According to scalar-relativistic r²SCAN, a neutral Ni atom interacting with a neutral Ge atom in vacuum (spin treatment: unrestricted, state: lowest found) has a ⟨S²⟩(R = 0.6 Å) of 2.01, a ⟨S²⟩(R = 0.7 Å) of 2.01, a ⟨S²⟩(R = 0.8 Å) of 2.01, a ⟨S²⟩(R = 0.9 Å) of 2.10, a ⟨S²⟩(R = 1 Å) of 2.28 and a ⟨S²⟩(R = 1.1 Å) of 2.01. At the r2SCAN level, the bcc Mo(110) / 1 atomic plane of hcp Ti(0001) / bcc Mo(110) junction (bottom-up layer order, 15:14:15 surface-cell ratio, up to 0.9% applied strain, close-packed rows parallel) (remark: an idealized interface; a layer is distorted or partly rebuilt) shows a plane-to-plane distance from the topmost titanium layer to the first molybdenum layer above it of 2.24 angstrom and a d_min(Ti–Mo) at the top Ti/Mo interface of 2.66 angstrom.